Computed values

Q: What does r²SCAN give for CaCdAl4 (space group F-43m, No. 216)?
A: The volume per atom is 20.3 Å^3/atom.